Calculated properties

According to ωB97M-V/SMD//B3LYP-D4, water attack facilitated by H₃PO₄(aq) on the SiN_x model cluster Si(NH₂)(OH)₂-NHSiH₃ with rupture of the Si–N bond (3 further explicit waters, etchant at 1 mol/L, associative path) (remark: this method missed its lab check; another of the molecules may react from a side branch more easily; ωB97M-V's Si-N barriers are far below those from measured etch rates) has a continuum solvation part of the Gibbs energy barrier at 25 °C of -43.4 kJ/mol, a zero-point part of the Gibbs energy barrier at 25 °C of 2.2 kJ/mol, a thermal enthalpy part of the Gibbs energy barrier at 25 °C of -2.7 kJ/mol and an entropic (-TΔS) part of the Gibbs energy barrier at 25 °C of 6.6 kJ/mol. At the ωB97M-V/SMD//B3LYP-D4 level, the aqueous cleavage of the W-O bond of WO2(OH)-OWO2OH (a cluster model of WO3) by OH⁻ (4 further explicit waters, etchant at 1 mol/L, hydrolysis) (remark: this method missed its lab check; the metal has fewer neighbors than in many solids, so may react far more easily than its film; the metal may hold too few waters; ωB97M-V's barriers on metals are below measured ones; forms with a further bridge, which can be much lower, were left out) shows a continuum solvation part of the Gibbs energy barrier at 25 °C of 12.1 kJ/mol, a zero-point part of the Gibbs energy barrier at 25 °C of -5.2 kJ/mol, a thermal enthalpy part of the Gibbs energy barrier at 25 °C of 0.8 kJ/mol and an entropic (-TΔS) part of the Gibbs energy barrier at 25 °C of -4.3 kJ/mol. According to ωB97M-V/SMD//B3LYP-D4, the oxidation of the Si–H bond in the silicon cluster model Si(SiH₃)(OH)₂–H by peracetic acid in water (3 further explicit waters, etchant at 1 mol/L, multistep oxidation) (remark: this method missed its lab check) has a continuum solvation part of the Gibbs energy barrier at 25 °C of -8.8 kJ/mol, a zero-point part of the Gibbs energy barrier at 25 °C of 6.6 kJ/mol and a thermal enthalpy part of the Gibbs energy barrier at 25 °C of -4.4 kJ/mol.